DFT results

Q: What does PET-MAD-S 1.6 (machine-learned potential) give for neutral Biᵢ in rhombohedral Bi2 Pb1 Po4 (R-3m, No. 166) (28-atom supercell, referenced to the pure elements) (remark: doubtful: it includes the strain energy of another functional's geometry)?
A: The formation energy is 1.0 eV.

Q: What does rev-vdW-DF2 give for monoclinic Hf1 S1 Se1 (C2/c, No. 15)?
A: The volume is 23 Å³ per atom.

Q: What does GAM give for rhombohedral Al1 H1 Rb1 Sb1 (R3m, No. 160)?
A: The theoretical widest gap near the Fermi level is 1.634 eV and the theoretical gap between filled and empty levels is 1.634 eV.

Q: What does HSE06 hybrid DFT give for the (11-20) WC-type RuB surface (7.1 Å thin film)?
A: The density of states within about 0.2 eV of the Fermi level is 0.253 states/eV per atom.

Task: estimate the r2SCAN meta-GGA result for Mo substituting for Cr (next to 8 Au and 4 Cr) in Cr3Au5 (Cmmm) (1 in 12) (remark: not the ground state; doubtful).
Answer: density of states within about 0.4 eV of the Fermi level 0.533 states/eV per atom, spin polarisation near the Fermi level 35.89 %, net spin moment of the cell 44.38 μB and largest spin moment on one atom 3.965 μB

Q: What does WC give for the (001) surface of TiNiP (Pnma) (6.9 Å film)?
A: The work function is 3.3 eV.

Q: What does HSEsol give for the (0 1 0) monoclinic Br2 Ca1 H2 O2 Pb1 surface (Cm, No. 8) (5.8 Å thin film)?
A: The theoretical smallest direct gap is 4.190 eV.

Q: What does DFT-LDA give for neutral V_Ge (next to 1 Ge and 3 Sn) in monoclinic Ge1 Sn1 (Cm, No. 8) (Sn-rich limit, 36-atom supercell) (remark: doubtful: it includes the strain energy of another functional's geometry)?
A: The formation energy is 1.8 eV.